Task: estimate the DFT (r2SCAN) result for Sc₃Si₂ (P4/mbm, tetragonal).
Answer: mean atoms-in-molecules (AIM) basin volume for Sc 13.8 Å^3 and mean atoms-in-molecules (AIM) basin volume for Si 27.7 Å^3

Q: What does DFT (r2SCAN) give for Ti5ZnIn2 (I4/mmm)?
A: The mean atoms-in-molecules (AIM) basin volume for Ti is 14.6 Å^3, the mean atoms-in-molecules (AIM) basin volume for Zn is 21.6 Å^3 and the mean atoms-in-molecules (AIM) basin volume for In is 23.9 Å^3.